Mn5CaSr4O15 [P2/m]; PBE+U; volume per atom 12 Å³/atom